| compound | symmetry | case | method | density of states N(E) averaged over approximately E<sub>F</sub> ± 0.4 eV [states/eV per atom] |
|---|---|---|---|---|
| Al<sub>4</sub>Mg<sub>8</sub>Ca | C2/m, #12 | - | r2SCAN-L | 0.395 |
| BiAu<sub>3</sub>Mg<sub>2</sub> | P4/mmm, #123 | germanium atom occupying a bismuth lattice site (Ge<sub>Bi</sub>), 1 in 4 | r2SCAN | 0.351 |